{"formula": "Pu", "sg": "P6₃/m, No. 176", "xc": "DFT-LDA", "remark": "doubtful", "net magnetic moment [μB/atom]": 2.03}
{"formula": "O1 Sb2 Ti6", "sg": "C2/m, No. 12", "xc": "DFT (PBEsol)", "lowest optical phonon at the zone centre (negative if imaginary) [cm⁻¹]": 64.22}
{"formula": "Bi3 Sb2 Sc1 Te9", "sg": "P3m1, No. 156", "case": "-0.5% uniaxial deformation along [112̄0]", "xc": "SevenNet-l3i5+D3(BJ) (machine-learned potential)", "volume [Å³/atom]": 32.1}
{"formula": "Al1 Co3 Mn2", "sg": "Cmmm, No. 65", "xc": "PBEsol+DMFT", "largest lasting moment of a d shell in the paramagnet [μB]": 3.151, "largest instantaneous moment of a d shell [μB]": 3.397}
{"formula": "Co2 Hf1 In2 Ir2 Zr1", "sg": "P4̄m2, No. 115", "xc": "LDA (VWN)", "density of states within about 0.2 eV of the Fermi level [states/eV per atom]": 0.615, "spin polarisation near the Fermi level [%]": 5.96, "largest spin moment on one atom [μB]": 0.774}
{"formula": "Cd4 Mg1 S3 Se2", "sg": "R3m, No. 160", "xc": "hybrid DFT (HSE06)", "computed band gap [eV]": 1.74}
{"formula": "Hf3SnS5Te3", "sg": "P3m1", "xc": "optB88-vdW", "density of states within about 0.4 eV of the Fermi level [states/eV per atom]": 0.307}
{"formula": "Cs2TaOI5", "sg": "I4mm", "xc": "WC", "mean electron effective mass [m_e]": 0.93}
{"formula": "Pb4HgSTe4", "sg": "I4mm", "xc": "TM", "density of states within about 0.2 eV of the Fermi level [states/eV per atom]": 0.361}
{"formula": "Ag2 Cd2 La1 Sb4 Sc1", "sg": "P3m1, No. 156", "xc": "PET-OMAD-S (machine-learned potential)", "formation energy [eV/atom]": -0.41}
{"formula": "F4 Nb1", "sg": "I4/mmm, No. 139", "xc": "TASK", "computed band gap [eV]": 0.00}
{"formula": "CsLaTi2O6", "sg": "P4/mmm", "xc": "DFT-LDA", "computed band gap [eV]": 1.57}